Simulation summary

Calculations on beta-strontium cyanamide(11-20) (7.9 Å thin film) with N12-SX yield an electron affinity χ of 1.26 eV.
Calculations on Ca5LaAg4Ga2 (Cmmm) (close pair) with DFT (PBEsol) yield a density of states within about 0.4 eV of the Fermi energy of 0.683 states/eV per atom.
Calculations on the (10-10) surface of Sc6MnAs2 (P-62m) (12.5 Å film) with hybrid DFT (HSE06) yield a density of states within about 0.2 eV of the Fermi energy of 0.541 states/eV per atom.
Calculations on substitutional gallium on the titanium site in CdI2-type titanium ditelluride (1 out of 9) with PET-OMat-S (machine-learned potential) (remark: doubtful: it includes the strain energy of another functional's geometry) yield a substitution energy of 2.10 eV.
Calculations on the (010) surface of Al5As3Sb2 (Imm2) (10.4 Å film) with HISS yield a calculated lowest direct bandgap of 1.800 eV.
Calculations on GeBiTe3 (P-31m) with DFT-LDA yield a calculated lowest direct bandgap of 0.209 eV.
With r²SCAN+D3(BJ)-ATM, we obtain for substitutional antimony on the tantalum site in orthorhombic lanthanum tantalate (1 out of 4) a substitution energy of 5.52 eV.
With DFT (PBEsol), we obtain for a (110) film of Ir4Co5 (about 11 Å thick ({100} on the underlying cubic axes), with Rh for the outermost Co) an avg. NN distance rNN of 2.538 angstrom, a thickness d from the bottommost to the topmost atom of 9.283 angstrom and a nearest-neighbor distance between a substituted site and the rest of the film of 2.539 angstrom.